First-principles data

With r2SCAN+U, we obtain for Ba2VO(PO4)2(20-1) [C2/c, No. 15] (outermost layer half a plane of Ba2O2, subsurface OP, 2 O, VO, 2 O, OP, Ba2O2 and OP) a surface energy per unit area of 0.67 J/m2.
Calculations on the (001) surface of La3NiPd [C2/m] (ending in Pd over La) with r²SCAN yield a surface energy per unit area of 0.85 J/m2.
Calculations on orthorhombic In2W3O12(010) (outermost layer 4 O, subsurface W and 2 W) with r²SCAN yield a surface energy per unit area of 0.67 J/m2.
With r²SCAN, we obtain for CaMg2Ni9(10-11) [R-3m, No. 166] (outermost layer half a plane of Ca, subsurface Ni) a surface energy per unit area of 1.75 J/m2.
With r²SCAN, we obtain for CoInTiS3(001) [P21/m, No. 11] (outermost layer S, subsurface TiS) a surface energy per unit area of 0.32 J/m2.
With r²SCAN, we obtain for Li2ZnSiO4(110) [Pmn21, No. 31] (outermost layer Zn, subsurface O) a surface energy per unit area of 0.85 J/m2.
With r²SCAN, we obtain for Ba3(BO3)As(10-13) [P63/mmc, No. 194] (outermost layer half a plane of As, subsurface BaO3) a surface energy per unit area of 0.79 J/m2.
With r²SCAN, we obtain for Y10RhAl3(10-11) [P63/mmc, No. 194] (outermost layer half a plane of Y, subsurface Y and 2 Al) a surface energy per unit area of 1.21 J/m2.
With r²SCAN, we obtain for the (010) surface of TiTaN [Pnma] (ending in TiTaN over TiTaN) a surface energy per unit area of 2.14 J/m2.
With r²SCAN, we obtain for TbCo4B(10-11) [P6/mmm, No. 191] (outermost layer half a plane of Tb, subsurface Co) a surface energy per unit area of 2.19 J/m2.
Calculations on Bi6GeTe10(0001) [R-3m, No. 166] (outermost layer Te, subsurface Bi, Te, Bi, Te, Te, Bi, Te and Ge) with r2SCAN+rVV10 yield a surface energy per unit area of 0.16 J/m2.
Calculations on BaIrZnGa2(100) [P4/mmm, No. 123] (outermost layer half a plane of BaGa, subsurface IrZnGa) with r²SCAN yield a surface energy per unit area of 0.90 J/m2.
With r²SCAN, we obtain for C14 Laves phase SmRu2(0001) (outermost layer half a plane of Ru, subsurface Sm) a surface energy per unit area of 1.71 J/m2.
Calculations on Ba3In2O6(001) [I4/mmm, No. 139] (outermost layer O, subsurface Ba) with r²SCAN yield a surface energy per unit area of 0.67 J/m2.
With r²SCAN, we obtain for CuV3O8(001) [P-1, No. 2] (outermost layer half a plane of Cu, subsurface O) a surface energy per unit area of 0.59 J/m2.
With r²SCAN, we obtain for ZnBeO2(102) [I-42d, No. 122] (outermost layer O, subsurface Zn2Be2O2) a surface energy per unit area of 1.31 J/m2.
With r2SCAN+U, we obtain for the (100) surface of Rb2CrF5 [Pnma] (ending in Rb (out of RbCr) over 2 F, F, Cr (out of RbCr), Rb2F4 and RbCr) a surface energy per unit area of 0.33 J/m2.
With r²SCAN, we obtain for α-Nb2C(101) [Pnma, No. 62] (outermost layer Nb, subsurface Nb and Nb) a surface energy per unit area of 2.89 J/m2.
With r²SCAN, we obtain for LaMn2Si2B(001) [P4/mmm, No. 123] (outermost layer half a plane of La, subsurface Si) a surface energy per unit area of 1.41 J/m2.
With r²SCAN, we obtain for the (013) surface of Ag2PdO2 [Immm] (ending in O over Ag) a surface energy per unit area of 0.80 J/m2.
With r²SCAN, we obtain for the (100) surface of Y3Ag2Au [P4/mmm] (ending in half a plane of Y over Ag2Au) a surface energy per unit area of 1.34 J/m2.
Calculations on RbInS2(110) [C2/c, No. 15] (outermost layer 2 S, subsurface In) with r2SCAN+rVV10 yield a surface energy per unit area of 0.50 J/m2.
With r²SCAN, we obtain for Li3Pd(110) [Fm-3m, No. 225] (outermost layer Li3Pd, subsurface Li3Pd) a surface energy per unit area of 0.70 J/m2.
With r²SCAN, we obtain for the (0001) surface of Ni2ZrSb [P63/mmc] (ending in half a plane of Sb over Ni) a surface energy per unit area of 2.06 J/m2.